Calculated properties

diamond (C), substitutional nitrogen impurity complexed with a substitutional arsenic impurity, charge +1, spin 1/2, about Cs symmetry, nucleus: C with 4 C at 1.53 to 1.54 Å, 3.71 Å from the atom with the most spin, mean of 2 alike / DD-PBE0 on HSE06 geometries / isotropic HFCC for ¹³C 12.9 MHz / b(¹³C) (where A∥ = a + 2b) 1.31 MHz / net unpaired spin inside the atomic Voronoi polyhedron 0.010 electrons
3C-SiC, hydrogen in an interstitial position complexed with substitutional phosphorus on the silicon site, 3C polytype, charge +1, spin 1/2, about C3v symmetry, nucleus: C with 1 P at 1.77 Å and 3 Si at 1.92 Å, 1.77 Å from the atom with the most spin, mean of 3 alike / PBEsol on HSE06 geometries (remark: this charge is never the stable one) / isotropic HFCC for ¹³C 11.2 MHz / b(¹³C) (where A∥ = a + 2b) 4.00 MHz / net unpaired spin inside the atomic Voronoi polyhedron 0.043 electrons